Computed values

orthorhombic Sc2Ru3In (space group Cmmm), (100) surface, 6.6 Å thin film | r2SCAN | surface energy σ: 2.02 J/m^2
Pt9AgCu2 (space group P4/mmm), In substituting for Ag, 1 in 4 | SOGGA | N(E) within ~0.4 eV of E_F: 0.871 states/eV per atom